| Compound | Space group | System | Method | Average DOS within approximately ±0.4 eV of the Fermi level [states/eV per atom] |
|---|---|---|---|---|
| Zr4InN3 | P63/mmc | neutral In interstitial, 48-atom cell | DFT-PBEsol | 0.325 |